Computed values

At the r²SCAN level, cubic Ta3RuAl2C (space group Fd-3m) shows a states at Fermi level with spin-orbit coupling of 0.31 per eV per atom and a cohesive energy with spin-orbit coupling of 6.92 eV/atom.
According to r²SCAN, RhIr5Al6 (space group Cmmm) has a states at Fermi level with spin-orbit coupling of 0.23 per eV per atom and a cohesive energy with spin-orbit coupling of 5.93 eV/atom.
At the r²SCAN level, rhombohedral SrY2Pt9 (space group R-3m) shows a states at Fermi level with spin-orbit coupling of 0.66 per eV per atom.
At the r²SCAN level, CaY2Au4Al (space group R-3m) shows a states at Fermi level with spin-orbit coupling of 0.47 per eV per atom.